First-principles data

| formula | symmetry | system | functional | remark | net magnetization [Bohr magnetons per atom] | experiment |
|---|---|---|---|---|---|---|
| Cr2CoC (chromium cobalt carbide) | Pnma, no. 62 | (010) face, 9.7 Å thick film | DFT-PBEsol | - | 0.3 | - |
| UBi2 | P4/nmm | (100) surface, 4.4 Å film | PBEsol+SOC | not the ground state | 0.6 | - |
| VGeO4 | I4_1md, no. 109 | (110) face, 6.6 Å thick film | DFT-HSE06 | - | 0.2 | - |
| VO2 | Cmcm | (110) surface, 14.0 Å film | WC | - | 0.3 | - |
| Mn4GaC2As | P-6m2, no. 187 | - | DFT-r2SCAN | - | 1.1 | - |
| Fe-Ni compound Fe3Ni2 | Pmna, no. 53 | (100) face, 4.0 Å thick film | DFT-PBEsol | - | 1.9 | - |
| ordered Mg0.5Zn0.5VO3 | Amm2, no. 38 | - | DFT-r2SCAN | - | 0.2 | - |
| Sr2UCuAgS5 | Cm, no. 8 | - | DFT-HSE06 | - | 0.2 | - |
| Co-Pt compound Co8Pt | I4/mmm, no. 139 | - | DFT-r2SCAN | - | 1.7 | - |
| Ir-Co-Ni-Ga compound IrCo2NiGa4 | R-3m, no. 166 | (10-10) face, 3.6 Å thick film | vdW-DF-C09 | - | 0.3 | - |
| Ni | R-3m | - | DFT-r2SCAN | - | 0.7 | Ni (Fm-3m): saturation moment per atom = 0.606 μB (extrapolated to 0 K) |
| Sc2MnGe2 | P4/mbm | (100) surface, 13.0 Å film | DFT-PBEsol | not the ground state | 0.6 | - |
| KNaMnH6 (potassium sodium manganese hydride) | F-43m, no. 216 | - | mTASK | - | 0.3 | - |
| Fe-Co-Pd compound Fe2Co2Pd | - | slab model of the (101) surface, thickness ≈ 11 Å, indices referred to the ordered cell, Ir substituted for the outermost Co | DFT (LDA) | - | 1.7 | - |
| Pd-Fe-Pt compound PdFe5Pt | Cm, no. 8 | - | DFT-r2SCAN | - | 2.2 | - |
| CrWN2 (chromium tungsten nitride) | R3m, no. 160 | (11-20) face, 7.1 Å thick film | DFT-PBEsol | not the ground state; doubtful | 0.1 | - |